Calculations on the (111) surface of MgO (Fm-3m) (17.0 Å slab, with a stepped cut in a cell of 5.93 × 5.93 Å at 60°, on one of the slab's two faces, for the O atom 0.95 Å below the outermost atom) with r2SCAN (remark: may depend on the slab's thickness) yield a Bader charge of -1.64 e and a shortest O-Mg interatomic distance of 1.877 angstrom.